Computed values

Cd13 Fe1 (C2/m), under uniaxial strain of +3% in the [010] direction, other dimensions fixed / PBEsol (remark: doubtful) / magnetic moment per atom: 0.15 μ_B/atom
Cr1 O5 Sc1 Zn2 (P6₃/mmc) / PBE+U / magnetic moment per atom: 0.33 μ_B/atom